Task: estimate the HSE06 result for SnCd4Te5 in Imm2, orthorhombic.
Answer: formation energy -0.5 eV per atom

Task: estimate the r²SCAN-L result for HgMg3O4 in Pmmm, orthorhombic.
Answer: formation energy -2.1 eV per atom

Q: What does r2SCAN give for FeNi6Sb in Cmmm, orthorhombic?
A: The formation energy is 0.0 eV per atom.

Q: What does LDA give for Cd3ZnTe4 in R3m (remark: doubtful: it includes the strain energy of another functional's geometry)?
A: The formation energy is -0.3 eV per atom.

Q: What does HSE06 give for ZnPtMg4Ge2 in P-6m2, hexagonal?
A: The formation energy is -0.3 eV per atom.

Task: estimate the MACE-MPA-0 (machine-learned potential) result for ZrYBa2O6 in C2/m, monoclinic.
Answer: formation energy -3.1 eV per atom

Task: estimate the PBEsol result for RbBa2AgBr6 in R3.
Answer: formation energy -1.8 eV per atom

Task: estimate the r2SCAN result for ZrKSbO5 in C2/c, monoclinic.
Answer: formation energy -2.4 eV per atom

Q: What does OFR2 give for Ga5InP6 in P3m1, trigonal (remark: doubtful: it includes the strain energy of another functional's geometry)?
A: The formation energy is -0.4 eV per atom.

Task: estimate the r2SCAN result for Cu2HfTiGe4 in P4mm, tetragonal.
Answer: formation energy -0.4 eV per atom

Q: What does PBEsol give for Sr2Mn3As2O2 in I-4m2?
A: The formation energy is -1.3 eV per atom.

Task: estimate the rVV10 result for MoVTaS6 in P3m1, trigonal.
Answer: formation energy -1.0 eV per atom

Task: estimate the PET-OMat-S (machine-learned potential) result for SnPb4Se2Te3 in R3m, rhombohedral.
Answer: formation energy -0.4 eV per atom

Task: estimate the GAM result for Sr2P in Pnnm, orthorhombic.
Answer: formation energy -0.4 eV per atom

Task: estimate the MACE-MPA-0 (machine-learned potential) result for ZnAu2Ni in I-4m2, tetragonal.
Answer: formation energy -0.1 eV per atom

Task: estimate the RPA@r²SCAN result for ZrRhBi in F-43m.
Answer: formation energy -0.8 eV per atom